DFT results

gas-phase reaction [WH5]2 → 2 WH5 by ωB97M-V//PBE0-D3(BJ) (remark: not checked against measurements; unsure, as CCSD(T) disagrees) -> dissociation enthalpy at 298 K 349.0 kJ/mol, Gibbs energy of reaction at 298 K and 1 bar 290 kJ/mol, Gibbs energy of reaction at 500 K and 1 bar 250 kJ/mol, Gibbs energy of reaction at 700 K and 1 bar 211 kJ/mol
amorphous In-Ga oxide (In:Ga = 1:2), O atom (bonded to 2 In and 2 Ga; 3.41 Å from the defect) at an O vacancy (charge 0; the missing O was bonded to 1 In and 2 Ga; nearest metals Ga at 1.6 Å, Ga at 1.8 Å, In at 2.2 Å, Ga at 3.2 Å and Ga at 3.5 Å) by LAK on r²SCAN geometries (remark: such values missed their lab check; a learned potential made the glass) -> quadrupole coupling C_Q of ¹⁷O 1.15 MHz
electron-induced dipolar dissociation of gaseous SnCl$_{4}$(PH$_{3}$) into Cl⁻ and SnCl$_{3}$(PH$_{3}$)⁺ by PBE0-D3(BJ)//ωB97X-D3(BJ) (remark: not checked against measurements) -> thermochemical threshold energy at 0 K 6.82 eV
BN (boron nitride) (F$\bar{4}$3m, #216), missing N atom (v$_\text{N}$), in its lowest form at each charge by DFT-r2SCAN (remark: not checked against measurements) -> lowest principal value of the elastic dipole (positive if it expands the crystal) (charge 0) -8.0 eV, middle principal value of the elastic dipole (positive if it expands the crystal) (charge 0) -8.0 eV, highest principal value of the elastic dipole (positive if it expands the crystal) (charge 0) 7.7 eV
near-interfacial V_O in an amorphous HfO$_{2}$/SiO$_{2}$ bilayer, both layers amorphous, 1.2 Å into the amorphous HfO2 from interface 1 by HISS (remark: one site in one model; a nearby site is lower; a lower state of another sort isn't counted; a lower structure may be missing; the same calculation in HSE06 missed its lab check) -> transition level above valence band of amorphous HfO2 (+2/0) 4.39 eV
atomic N adsorbed on Ir(111) precovered with 7.8 NH per nm², 1.03 nm² cell by rev-vdW-DF2 (remark: this method missed its lab check on clean surfaces) -> formation energy (against NH3(g) and H2(g)) 1.44 eV, change in adsorption energy from the clean surface (positive if weaker) 0.95 eV
interstitial O$_{2}$ in an amorphous In–Ga–Zn oxide with atomic ratio In:Ga:Zn = 1:1:4, mean over sites beside voids, Fermi level at the conduction band minimum, against O2 gas by DFT-HSE06 (remark: a learned potential made the glass; not checked against measurements, and a related check on crystals missed; without dispersion) -> formation energy (charge 0) 1.02 eV, formation energy (charge -1) 0.16 eV, formation energy (charge -2) -0.18 eV
a-InGaZnO$_{4}$ obtained at a quenching rate of 3 K ps⁻¹, In atom (neighbours O at 2.08, 2.11, 2.17, 2.18, 2.33 and 2.51 Å; nearest metal Ga at 3.18 Å; 3.87 Å from the defect) at interstitial H (charge 0; as H on metal; nearest metals Zn at 1.7 Å, Zn at 1.8 Å, Ga at 2.9 Å, Zn at 3.4 Å and Zn at 3.5 Å) by HSE06 on r²SCAN geometries (remark: a learned potential made the glass; this method's Ga and In couplings were 30 to 70% too small in two measured radicals; the isotropic part lacks core polarization; this form is never the stable one in HSE06) -> isotropic ¹¹⁵In hyperfine coupling -94.7 MHz, principal ¹¹⁵In hyperfine value (smallest in size) -93.1 MHz, principal ¹¹⁵In hyperfine value (middle in size) -94.8 MHz, principal ¹¹⁵In hyperfine value (largest in size) -96.3 MHz
Si (silicon), defect pair of an interstitial C atom and an interstitial O atom (C$_\text{i}$–O$_\text{i}$), charge +1, spin 1/2, about Cs symmetry, nucleus: Si with 4 Si at 2.32 to 2.36 Å, 3.42 Å from the atom with the most spin, mean of 2 alike by DFT-HSE06 (remark: sensitive to the k-mesh; rough, as it's sensitive to the k-mesh; the isotropic part lacks core polarization) -> principal ²⁹Si hyperfine value (smallest in size) -20.6 MHz, principal ²⁹Si hyperfine value (middle in size) -21.1 MHz, principal ²⁹Si hyperfine value (largest in size) -36.9 MHz
phosphorus substituting for silicon at the Σ5 (310)[001] symmetric tilt grain boundary in fluorite CoSi$_{2}$, one solute atom per 0.89 nm² by DFT-r2SCAN (remark: not checked against measurements; the host has moments that may be an artifact; the fracture surfaces are metastable) -> Rice-Wang change in the work of separation per solute atom (negative if embrittling) (solute at its most stable site on either fracture surface) -0.55 eV, change in the work of separation per area (solute at its most stable site on either fracture surface) -0.10 J/m², free-surface segregation energy from a substitutional site in bulk CoSi2 (negative if bound) (solute at its most stable site on either fracture surface) -1.14 eV
gaseous SnF2(OH)2⁺, doublet, cation of: difluorodihydroxotin by ωB97X-D3(BJ) -> zero-point energy 0.823 eV, lowest harmonic wavenumber 107 cm-1, highest harmonic wavenumber 3721 cm-1
hydroxylated monoclinic HfO$_{2}$(001) slab carrying 7.6 bridging OH groups per square nanometer, band of the antisymmetric Hf-O stretch of O bonded to three Hf (mixed with the bend of OH bonded to three Hf; skeletal bend at Hf bonded to three Cl and three O; the 2nd highest in wavenumber of 3 such; one mode per cell) at the reacting site after the step O-H* + HfCl4 → O-HfCl3* + HCl, 1.1 nm² cell by r²SCAN+rVV10 (remark: not checked against measurements; the product may have lower forms; less sure, as it couples to atoms that were held) -> infrared intensity (per cell, field normal to the surface) 3.4 km/mol
Re (rhenium) (P6$_{3}$/mmc, #194), slip by 1/3[1-100] on (0001), under 3% compressive strain along the plane's normal, counting the work against that constant stress by DFT-r2SCAN -> slip vector length 1.593 Å
gas-phase dissociative ionization e⁻ + CuCp(NCMe) → CuCp⁺ + MeCN + 2 e⁻, NCMe: acetonitrile by ωB97M-V//ωB97X-D3(BJ) (remark: not checked against measurements) -> thermochemical threshold energy at 0 K 8.91 eV
the reaction CH3NHCH* → CH3NHC* + H* on Ru(0001) by rev-vdW-DF2 (remark: not checked against measurements) -> reaction energy (each species adsorbed separately) -0.63 eV
adsorbate-free Mo (110) facet, C atom (bonded to H, N and C, and to Mo of the surface; one of 2 alike) of intact adsorbed imidazole, coverage 0.89 per nm² by r²SCAN+rVV10 -> bond length C-H 1.08 Å, bond length C-N 1.42 Å, bond length C-C 1.46 Å, bond length C-Mo (to the surface) 2.14 Å, height above the adsorbate-free surface's top heavy atom 2.1 Å